DFT results

## aqueous [Sn(C3H4N2)(H2O)3]²⁺, distorted seesaw, singlet, ligand bound by 1 ring N, protonated at ring N; ligand, in any protonation state: imidazole
ωB97M-V/SMD//B3LYP-D4 with no outer waters results
WBI between Sn and the donor N atom in the ligand ring: 0.49
minimum tin–water Wiberg bond index: 0.26
largest Wiberg index between tin and any aqua ligand: 0.34